Simulation summary

| compound | space group | case | theory | remark | result |
|---|---|---|---|---|---|
| Sr2GaSe4 | P21/c | - | rev-vdW-DF2 | doubtful: it includes the strain energy of another functional's geometry | ΔEf -1.41 eV per atom |
| B3Cr5 | I4/mcm, no. 140 | +1.5% isotropic strain within the (001) plane | r2SCAN+rVV10 | - | electronic DOS in a window of about ±0.4 eV centered on the Fermi energy 0.777 states/eV per atom |
| FeGe2Nb | Pmmn, no. 59 | up-down-up-down spin configuration | rev-vdW-DF2 | - | maximum local spin moment 1.768 μB; energy referenced to the calculation started from parallel spins 300.5 meV per Fe atom |
| Na6O7Si2 | P2/c, no. 13 | lattice fixed to that of Ag6Si2O7 | HSEsol | - | calculated energy gap 4.69 eV |